## CoLi₂O₄Sn (P2/m)
DFT-HSE06 results
size of the largest magnetic moment inside any cobalt atomic sphere: 2.62 Bohr magnetons